transition-state theory on HSE06-D3(BJ)//r2SCAN+rVV10 with a CCSD(T) cluster correction predicts that the etch step (*O)SiF3 + HF(g) + HF(g) → *OH + HF(g) + SiF4(g) (HF breaking the last Si-O back bond, with a second HF as the proton's relay; once the site has reacted with 2 HF) on SiO2 (amorphous, free surface OH: 1.4 nm⁻²) (at the Si that starts bonded to F at 1.56, F at 1.57, F at 1.58 and O at 1.59 Å, whose 1.59 Å bond breaks, 1.45 nm² cell) (remark: r2SCAN+rVV10 missed its lab check on barriers; a higher saddle may lie on the way; one patch of a glass that a learned potential made; one site of one small amorphous model; the surface is metastable, as it has a lower form) has a log10 of the rate constant in s⁻¹ for passage from the adsorbed state through the TS at 25 °C of -9.0, a log10 of the rate constant in s⁻¹ for passage from the adsorbed state through the TS at 250 °C of -0.2 and a log10 of the rate constant in s⁻¹ for passage from the adsorbed state through the TS at 600 °C of 4.4.